## Fr2Na2TeSe (space group Imma)
r2SCAN+D4 results
remark: doubtful: it includes the strain energy of another functional's geometry
mixing energy relative to FrNaTe and FrNaSe in the P4/nmm structure: 10.99 meV per atom